{"compound": "Al3S4", "space_group": "C2/m", "method": "vdW-DF2", "near-Fermi-level density of states (DOS, window half-width ≈ 0.2 eV) [states/eV per atom]": 0.185}
{"compound": "SnU", "space_group": "No. 166", "system": "under uniaxial strain of +2.4% in the [0001] direction, other dimensions fixed", "method": "DFT-HSE06", "remark": "doubtful: it relaxed to a cell whose proportions differ from the given one's by over 8%", "near-Fermi-level density of states (DOS, window half-width ≈ 0.2 eV) [states/eV per atom]": 0.581, "degree of spin polarisation around EF [%]": 3.54, "maximum local spin moment [μ_B]": 2.045, "elastic strain energy [meV per atom]": 7.876, "σ_uniaxial (tensile > 0) [GPa]": 3.916}
{"compound": "LuRu2GeC", "space_group": "Cmcm", "method": "AM05", "near-Fermi-level density of states (DOS, window half-width ≈ 0.2 eV) [states/eV per atom]": 0.502}
{"compound": "Mo3W", "space_group": "No. 10", "system": "+1.5% uniaxial deformation along [001]", "method": "DFT-PBEsol", "near-Fermi-level density of states (DOS, window half-width ≈ 0.2 eV) [states/eV per atom]": 0.596, "average Fermi velocity [10⁵ m/s]": 7.003, "elastic strain energy [meV per atom]": 3.669, "σ_uniaxial (tensile > 0) [GPa]": 5.191}
{"compound": "CuSnSr", "space_group": "No. 194", "method": "DFT-r2SCAN", "near-Fermi-level density of states (DOS, window half-width ≈ 0.2 eV) [states/eV per atom]": 0.805}
{"compound": "Cl6KTc", "space_group": "No. 166", "system": "sheared by +2.25% between the [1-100] and [11-20] axes", "method": "DFT-PBEsol", "near-Fermi-level density of states (DOS, window half-width ≈ 0.2 eV) [states/eV per atom]": 1.299, "elastic strain energy [meV per atom]": 0.080, "shear stress σs [GPa]": 0.059}
{"compound": "MoTa5W4", "space_group": "No. 123", "system": "-1.5% uniaxial deformation along [110]", "method": "DFT-HSE06", "near-Fermi-level density of states (DOS, window half-width ≈ 0.2 eV) [states/eV per atom]": 0.591, "elastic strain energy [meV per atom]": 1.768, "σ_uniaxial (tensile > 0) [GPa]": -2.063}
{"compound": "AlB2Ni2", "space_group": "No. 65", "method": "LDA (VWN)", "near-Fermi-level density of states (DOS, window half-width ≈ 0.2 eV) [states/eV per atom]": 0.242}
{"compound": "BaPtSi3", "space_group": "I4mm", "system": "-3% biaxial strain in the (001) plane", "method": "DFT-PBEsol", "near-Fermi-level density of states (DOS, window half-width ≈ 0.2 eV) [states/eV per atom]": 0.293, "elastic strain energy [meV per atom]": 22.00, "mean in-plane stress (negative in compression) [GPa]": -6.385}
{"compound": "CHf2N3Zr2", "space_group": "No. 156", "system": "biaxially strained by +3% in the (0001) plane", "method": "DFT-r2SCAN", "near-Fermi-level density of states (DOS, window half-width ≈ 0.2 eV) [states/eV per atom]": 0.242, "mean in-plane stress (negative in compression) [GPa]": 16.95}
{"compound": "AlSb", "space_group": "P63/mmc", "method": "DFT-PBEsol", "near-Fermi-level density of states (DOS, window half-width ≈ 0.2 eV) [states/eV per atom]": 0.371, "average Fermi velocity [10⁵ m/s]": 8.209, "relative total energy (Cm phase taken as zero) [meV per atom]": -127.7}
{"compound": "RhCu4Al5", "space_group": "C2/m", "method": "DFT-r2SCAN", "near-Fermi-level density of states (DOS, window half-width ≈ 0.2 eV) [states/eV per atom]": 0.261}